Calculated properties

According to r2SCAN+U, Sr2MnSbO6 (space group I4/m) (at 600 K) has a frequency at 50% cumulative lattice thermal conductivity of 75 cm^-1 and a frequency at 90% cumulative lattice thermal conductivity of 368 cm^-1. According to DFT (r2SCAN), UO3 (space group P212121) (at 300 K) has a frequency at 50% cumulative lattice thermal conductivity of 51 cm^-1 and a frequency at 90% cumulative lattice thermal conductivity of 266 cm^-1. According to r2SCAN+rVV10, Rb2PtSe2 (space group Immm) (at 300 K) has a frequency at 50% cumulative lattice thermal conductivity of 41 cm^-1 and a frequency at 90% cumulative lattice thermal conductivity of 93 cm^-1. At the r2SCAN+U level, MnScIrO6 (space group P-31c) (at 300 K) shows a frequency at 50% cumulative lattice thermal conductivity of 83 cm^-1 and a frequency at 90% cumulative lattice thermal conductivity of 225 cm^-1. According to r2SCAN+rVV10, Cs2LiVS4 (space group Fddd) (at 300 K) has a frequency at 50% cumulative lattice thermal conductivity of 34 cm^-1 and a frequency at 90% cumulative lattice thermal conductivity of 210 cm^-1. At the r2SCAN+rVV10 level, Rb2Nb3Cl9 (space group C2/m) (at 600 K) shows a frequency at 50% cumulative lattice thermal conductivity of 20 cm^-1 and a frequency at 90% cumulative lattice thermal conductivity of 72 cm^-1. According to r2SCAN+rVV10, BeGeSb2 (space group I-42d) (at 600 K) has a frequency at 50% cumulative lattice thermal conductivity of 45 cm^-1 and a frequency at 90% cumulative lattice thermal conductivity of 99 cm^-1. According to r2SCAN+U, SrZnMnF6 (space group P312) (at 300 K) has a frequency at 50% cumulative lattice thermal conductivity of 46 cm^-1 and a frequency at 90% cumulative lattice thermal conductivity of 147 cm^-1. According to DFT (r2SCAN), CeEr3S6 (space group P21/m) (at 600 K) has a frequency at 50% cumulative lattice thermal conductivity of 42 cm^-1 and a frequency at 90% cumulative lattice thermal conductivity of 102 cm^-1. According to r2SCAN+U, Ba4CoNbO8 (space group Cmmm) (at 600 K) has a frequency at 50% cumulative lattice thermal conductivity of 50 cm^-1 and a frequency at 90% cumulative lattice thermal conductivity of 209 cm^-1. According to r2SCAN+rVV10, C4H4Li2O6 (space group Cc) (at 300 K) has a frequency at 50% cumulative lattice thermal conductivity of 55 cm^-1 and a frequency at 90% cumulative lattice thermal conductivity of 134 cm^-1. At the DFT (r2SCAN) level, SrCu(TeO3)2 (space group C2/c) (at 600 K) shows a frequency at 50% cumulative lattice thermal conductivity of 46 cm^-1 and a frequency at 90% cumulative lattice thermal conductivity of 211 cm^-1.